GGA-PBEsol predicts that a neutral boron vacancy (site 2 of 2) in B₄InSb₅ in Cm, No. 8 (30-site supercell, all Δμ = 0 relative to the elemental phases) has a defect formation energy of 0.1 eV.
r2SCAN+D3(BJ)-ATM predicts that a neutral rubidium vacancy in Cl₆InRb₂Sc in R-3, No. 148 (30-site supercell, all Δμ = 0 relative to the elemental phases) has a defect formation energy of 4.3 eV.
HSE06 hybrid DFT gives a neutral silver interstitial in Ag₄AlZn₂ in Cmmm, No. 65 (28-site supercell, all Δμ = 0 relative to the elemental phases) (remark: doubtful: it includes the strain energy of another functional's geometry) a defect formation energy of -0.6 eV.
MS-PBEl predicts that neutral antisite niobium on the iridium sublattice in Ir₂Nb₃Ti₃ in R32, No. 155 (32-site supercell, all Δμ = 0 relative to the elemental phases) (remark: doubtful: it includes the strain energy of another functional's geometry) has a defect formation energy of 2.8 eV.
HSE06 hybrid DFT predicts that a neutral calcium vacancy (18-fold site) in CaPt₅Sb in P-1, No. 2 (42-site supercell, all Δμ = 0 relative to the elemental phases) (remark: doubtful: it includes the strain energy of another functional's geometry) has a defect formation energy of 4.3 eV.
MACE-MPA-0 (machine-learned potential) predicts that neutral antisite zirconium on the tin sublattice in AuInSnZr in Pmmm, No. 47 (32-site supercell, all Δμ = 0 relative to the elemental phases) has a defect formation energy of 0.1 eV.
GGA-PBEsol gives a neutral O interstitial in Ga8P3As5 in R3m (48-atom cell, from the pure elements) a defect formation energy of -1.6 eV.
PET-OMat-S (machine-learned potential) predicts that a neutral aluminum vacancy (site 2 of 4) in Al₄InN₈Sc₃ in Cm, No. 8 (32-site supercell, all Δμ = 0 relative to the elemental phases) has a defect formation energy of 7.2 eV.
PET-OMAD-S (machine-learned potential) gives a neutral Zn-on-Mg antisite (next to 2 Zn) in SrMg4Zn in Pmma (24-atom cell, from the pure elements) a defect formation energy of 0.0 eV.
GGA-PBEsol gives a neutral Ge vacancy in Hf4GeSi in I422 (24-atom cell, from the pure elements) a defect formation energy of 3.7 eV.
GGA-PBEsol predicts that a neutral rubidium vacancy in F₅Pd₂Rb in Imma, No. 74 (32-site supercell, all Δμ = 0 relative to the elemental phases) has a defect formation energy of 3.8 eV.
r2SCAN meta-GGA gives a neutral rhodium vacancy in InIrRhZr in I-4m2, No. 119 (32-site supercell, all Δμ = 0 relative to the elemental phases) a defect formation energy of 1.7 eV.
r2SCAN meta-GGA gives a neutral platinum vacancy in BBa₂Pt₆Sb in R-3m, No. 166 (30-site supercell, all Δμ = 0 relative to the elemental phases) a defect formation energy of 0.7 eV.
HSE06 hybrid DFT gives a neutral aluminum vacancy (site 2 of 6) in Al₆Pt₂TaTi₃ in Imm2, No. 44 (24-site supercell, all Δμ = 0 relative to the elemental phases) (remark: doubtful: it includes the strain energy of another functional's geometry) a defect formation energy of 2.5 eV.
OFR2 gives a neutral Ti-on-Zr antisite (site 2 of 2) in Hf2Zr2TiS10 in Cm (30-atom cell, from the pure elements) (remark: doubtful: it includes the strain energy of another functional's geometry) a defect formation energy of 0.9 eV.
r2SCAN meta-GGA gives a neutral manganese vacancy in Co₂MnTa in Fm-3m, No. 225 (32-site supercell, all Δμ = 0 relative to the elemental phases) a defect formation energy of 3.4 eV.